{"formula": "4H-SiC (space group P6₃mc) with 1.56% of the C atoms replaced by Te (7.6×10²⁰ cm⁻³)", "case": "periodic array of neutral dopants, site beside 4 Si (hexagonal), at the undoped r2SCAN lattice, site symmetry m, no spin-orbit coupling", "xc": "LAK on r2SCAN geometries", "remark": "not checked against measurements; another form is close in energy, and other methods may prefer it; the valence band edge is ill-defined", "calculated second-lowest gap impurity band, mean position relative to the valence band maximum [eV]": 2.20, "calculated lower edge of the second-lowest in-gap impurity band relative to the valence band maximum [eV]": 1.88, "calculated top of the second-lowest impurity-state band lying in the gap relative to the valence band maximum [eV]": 2.34, "occupation fraction of the 2nd-lowest gap-state impurity band [%]": 100, "share on Te of the second-lowest impurity band in the gap [%]": 6, "Te-neighbor fraction of the second-lowest IB in the gap [%]": 24}
{"formula": "diamond cubic silicon", "sg": "No. 227", "case": "magnesium interstitial defect (Mg(i)), charge +1, spin 1/2, about Td symmetry, nucleus: Si with 4 Si at 2.34 to 2.44 Å and 1 Mg at 2.50 Å, 2.5 Å from the atom with the most spin, mean of 4 alike", "xc": "DFT-HSE06", "remark": "probably depends on the cell's size; sensitive to the k-mesh; the isotropic part lacks core polarization", "isotropic hyperfine constant a(²⁹Si) [MHz]": -33.5, "anisotropic ²⁹Si hyperfine constant b (A∥ = a + 2b) [MHz]": 0.47}
{"formula": "fluorite calcium fluoride", "case": "hydrogen–sodium complex (H(i)–Na(Ca)), charge 0, C2v symmetry, local vibrational mode: the 2nd highest of 4, a bend or wag of H across its bonds to F and F", "xc": "DFT-r2SCAN", "H→D isotope shift of the defect's harmonic vibrational frequency [cm⁻¹]": -436.0, "ratio of harmonic wavenumbers before and after replacing the H atom in the defect with deuterium": 1.401}
{"formula": "adsorbate-free Rh(111) surface", "case": "ordered monolayer of the alcohol C12H26O (R-OH → RO* + ½ H2, R = dodecyl), 4.6 molecules per nm², 2 per cell", "xc": "r2SCAN+rVV10 on rev-vdW-DF2 geometries", "remark": "not checked against measurements", "energy change per molecule on reaction of the gas with the uncoated surface (negative if energy is released) [eV]": -1.43, "φ (uncoated substrate) [eV]": 5.25}
{"formula": "atomic N adsorbed on Mo(321) precovered with 12.6 NH per nm²", "case": "1.11 nm² cell", "xc": "rev-vdW-DF2", "closest N(ads)–Mo(surf) contact [Å]": 2.02}
{"formula": "bare Co(0001) slab", "case": "surface Co atom (bonded to 9 Co, and to Br and Hf of the adsorbate; 0.1 Å above the adsorbate-free surface's top heavy atom; one of 2 alike) beside intact adsorbed HfBr4, coverage 1.19 per nm²", "xc": "RPBE ΔSCF on r2SCAN+rVV10 geometries", "remark": "its lab check passed, but had no case like this; its calibration, in a metal, may not carry over; about the mean of a spin-split line", "Co 2p3/2 core-level binding energy (CLBE, Fermi-level reference, aligned to one measured peak) [eV]": 778.12}
{"formula": "SiH2CH3 adsorbed on Si-terminated IrSi(011) (axes b < a < c) precovered with 8.9 CH3 per nm²", "case": "1.57 nm² cell", "xc": "rev-vdW-DF2", "remark": "this method missed its lab check on clean surfaces; the layer has a lower arrangement that the search missed", "formation energy w.r.t. CH4(g) + SiH4(g) + H2(g) [eV]": -0.30, "change in E_ads with respect to the pristine surface (positive = less strongly bound) [eV]": 1.04}
{"formula": "ordered Hf0.5Zr0.5O2", "sg": "No. 7", "case": "nitrogen–aluminum complex (N(O)–Al(Zr)), polar orthorhombic phase, Hf and Zr in alternate (001) planes, charge +3, spin 1/2, on the O site with 1 Hf and 2 Zr at a mean 2.11 Å, about C1 symmetry, nucleus: Hf with 7 O at 2.06 to 2.30 Å, 3.1 Å from the atom with the most spin", "xc": "r2SCAN on HSE06 geometries", "spin-up minus spin-down electron count in the atom's Voronoi cell [electrons]": 0.011}
{"formula": "monoclinic zirconia", "sg": "No. 14", "case": "magnesium–chlorine complex (Mg(Zr)–Cl(O)), charge -1, on the O site with 3 Zr at 2.05 to 2.16 Å, atom: Mg with 5 O at 1.95 to 2.24 Å and 1 Cl at 2.32 Å, part of the defect", "xc": "r2SCAN ΔSCF", "remark": "such values missed their lab check, which had only other elements; the frozen core may make Mg's shifts 10 to 20% too large", "Mg 2p XPS chemical shift vs. Mg on the Zr site (q = -2) [eV]": -0.09, "initial-state contribution to the Mg 2p core-level shift relative to substitutional Mg on the Zr site in charge state -2 [eV]": 0.07, "core-hole screening contribution to the Mg 2p binding-energy shift with respect to substitutional Mg_Zr with charge -2 [eV]": -0.16}
{"formula": "Ru(10-10) with its terrace covered by 4.4 F per nm²", "case": "etch step *RuO3 + *F → RuO3F(g) (the Ru is an adatom, and takes F from the terrace), 0.92 nm² cell", "xc": "rev-vdW-DF2//r2SCAN+rVV10", "remark": "not checked against measurements; its electronic state is in doubt; r2SCAN+rVV10's magnetism here may be an artefact", "reaction energy to the adsorbed products, before desorption [eV]": -0.23}
{"formula": "copper", "sg": "No. 225", "case": "randomly placed Sb atoms on Cu sites, 12.0 per 100 lattice sites, atoms at rest, averaged over directions", "xc": "PBEsol + Kubo-Greenwood", "remark": "the lattice partly rebuilt itself on relaxing; a cell changed shape, which a film might not allow", "ρ_res [μΩ·cm]": 43.1, "specific residual resistivity of the defects ρ_0/c [μΩ cm per % of sites]": 3.6}
{"formula": "the aqueous oxidation of the Si-Si bond of SiH(SiH3)(OH)-SiH3 (a cluster model of silicon) by H2O2 with NH3", "case": "3 further explicit waters, etchant at 1 mol/L, its parts already together, multistep oxidation", "xc": "r2SCAN-D4/SMD//B3LYP-D4", "remark": "this method missed its lab check; the change with temperature is unreliable", "lg(k/s⁻¹) per bond from Eyring theory at 80 °C and c(preassociated etchant) = 1 mol/L": 6.5}
{"formula": "Ni_i in amorphous As2Se3", "case": "mean over cells' lowest sites", "xc": "r2SCAN+rVV10 on r2SCAN geometries", "remark": "not checked against measurements; a learned potential made the glass; the guest binds to a flaw of the glass in some cells", "(2+/+) charge transition level above the VBM [eV]": 0.12, "(+/0) charge transition level above the VBM [eV]": 0.24, "(0/-) charge transition level above the VBM [eV]": 1.05}
{"formula": "hydroxylated m-HfO2(-111) with 2.3 terminal and 2.3 bridging OH groups per nm²", "case": "band of the Hf-O stretch of OH bonded to two Hf (one mode per cell) at the reacting site after the step O-MoF5* + H2O → O-MoF4(OH)* + HF (earlier: MoF6 binds at O-H and loses F as HF), 1.3 nm² cell", "xc": "rev-vdW-DF2", "remark": "such values missed their lab check in r2SCAN+rVV10; other bonds also changed, which the equation doesn't show; the product may have lower forms; less sure, as it couples to atoms that were held", "band position (harmonic approximation) [cm⁻¹]": 488}
{"formula": "a-Si:H with C_H = 10 at.% (simulation cell: H12Si108)", "case": "reaction Si-H + CH3OH → Si-OCH3 + H2 of one molecule with one Si-H bond, at one 1.5 Å bond picked as typical, with the attacked Si bonded to H at 1.50, Si at 2.38, Si at 2.39 and Si at 2.41 Å, and the leaving H to 1 Si", "xc": "r2SCAN on r2SCAN+rVV10 geometries", "remark": "barely checked against measurements; a learned potential made the glass; probably about 0.2 eV too low, to judge by coupled cluster on molecules", "E_act with respect to the molecule's most favorable state next to the bond [eV]": 2.50}
{"formula": "a Si dangling bond (backed by two Si and one O) near the interface of HfSiO4 on Si(001)", "case": "0.6 Å into the Si from interface 2, the lower (001) face of Si against HfSiO4, total charge 0, reaction: Si• + H2S → Si-SH + H", "xc": "r2SCAN+rVV10", "remark": "one path at one site in one model; the bonds that change differ from those named; the released atom ends up bonded, not free; not checked against measurements", "transition-state energy relative to the isolated neutral dangling bond and gas-phase H2S [eV]": 0.78, "formation energy of the final state from the neutral dangling bond and gas-phase H2S [eV]": -0.11}